- amorphous As27Ge18Se46.8Te8.2: a learned potential specific mass 4.331 g/cm^3, atom density 32.30 atoms/nm³, mean coordination number ⟨r⟩ 2.653
- amorphous Ge22Ga12Sb12Se54: r²SCAN+rVV10 (remark: a learned potential made the glass) gravimetric density 4.860 g/cm^3, modulus of elasticity 26.9 GPa, mean coordination 2.94, avg. bond length 2.511 Å, energy of formation from the elements -0.273 eV atom⁻¹
- amorphous 46HfO2-32BaO-22ZrO2 (mol%): r²SCAN+rVV10 (remark: a learned potential made the glass) gravimetric density 6.964 g/cm^3, modulus of elasticity 88.5 GPa, average cation coordination number 6.53, avg. bond length 2.352 Å, energy of formation from the elements -3.59 eV atom⁻¹
- amorphous Al0.51Si0.49O1.425N0.213: r²SCAN+rVV10 (remark: a learned potential made the glass) gravimetric density 2.767 g/cm^3, modulus of elasticity 122 GPa, average cation coordination number 4.17, avg. bond length 1.730 Å, energy of formation from the elements -2.78 eV atom⁻¹
- amorphous 50GeO2-50TiO2 (mol%): r²SCAN+rVV10 (remark: a learned potential made the glass) gravimetric density 3.866 g/cm^3, modulus of elasticity 69.3 GPa, average cation coordination number 4.69, avg. bond length 1.826 Å, energy of formation from the elements -2.48 eV atom⁻¹
- amorphous Si0.84Sr0.16O0.364N0.984: r²SCAN+rVV10 (remark: a learned potential made the glass) gravimetric density 3.144 g/cm^3, modulus of elasticity 145 GPa, average cation coordination number 4.43, avg. bond length 1.957 Å, energy of formation from the elements -1.61 eV atom⁻¹
- amorphous 57.5La2O3-29.9SiO2-12.6HfO2 (mol%): r²SCAN+rVV10 (remark: a learned potential made the glass) gravimetric density 5.949 g/cm^3, modulus of elasticity 87.8 GPa, average cation coordination number 6.21, avg. bond length 2.352 Å, energy of formation from the elements -3.63 eV atom⁻¹
- Fe87B13 glass: DFT (r2SCAN) (remark: a learned potential made the glass) gravimetric density 7.465 g/cm^3, mean coordination 12.4, avg. bond length 2.515 Å, energy of formation from the elements 0.0670 eV atom⁻¹
- amorphous Si62Mg29P9 oxide: r²SCAN+rVV10 (remark: a learned potential made the glass) gravimetric density 2.528 g/cm^3, modulus of elasticity 71.1 GPa, average cation coordination number 4.19, avg. bond length 1.743 Å, energy of formation from the elements -2.90 eV atom⁻¹
- amorphous 57.9SnO2-25.1HfO2-9.3In2O3-7.7ZnO (mol%): r²SCAN+rVV10 (remark: a learned potential made the glass) gravimetric density 7.246 g/cm^3, modulus of elasticity 119 GPa, average cation coordination number 5.85, avg. bond length 2.090 Å, energy of formation from the elements -2.21 eV atom⁻¹
- amorphous Hf54Ti33Ta13 oxide: r²SCAN+rVV10 (remark: a learned potential made the glass) gravimetric density 7.666 g/cm^3, modulus of elasticity 137 GPa, average cation coordination number 6.22, avg. bond length 2.050 Å, energy of formation from the elements -3.49 eV atom⁻¹
- amorphous 78.9SiO2-14.3La2O3-6.9ZnO (mol%): r²SCAN+rVV10 (remark: a learned potential made the glass) gravimetric density 3.607 g/cm^3, modulus of elasticity 64.9 GPa, average cation coordination number 4.74, avg. bond length 1.982 Å, energy of formation from the elements -3.12 eV atom⁻¹
- amorphous Ge16Sb9S75: r²SCAN+rVV10 (remark: a learned potential made the glass) gravimetric density 2.794 g/cm^3, modulus of elasticity 12.9 GPa, mean coordination 2.43, avg. bond length 2.254 Å, energy of formation from the elements -0.154 eV atom⁻¹
- amorphous 39ZnO-27HfO2-22SnO2-12ZrO2 (mol%): r²SCAN+rVV10 (remark: a learned potential made the glass) gravimetric density 7.026 g/cm^3, modulus of elasticity 119 GPa, average cation coordination number 5.48, avg. bond length 2.065 Å, energy of formation from the elements -2.55 eV atom⁻¹
- amorphous 45MgO-18.3Al2O3-36.7SiO2 (mol%): r²SCAN+rVV10 (remark: a learned potential made the glass) gravimetric density 2.841 g/cm^3, modulus of elasticity 108 GPa, average cation coordination number 4.40, avg. bond length 1.842 Å, energy of formation from the elements -3.06 eV atom⁻¹
- amorphous Hf0.44Sc0.31Al0.25O1.086N0.422: r²SCAN+rVV10 (remark: a learned potential made the glass) gravimetric density 6.740 g/cm^3, modulus of elasticity 164 GPa, average cation coordination number 5.58, avg. bond length 2.071 Å, energy of formation from the elements -3.05 eV atom⁻¹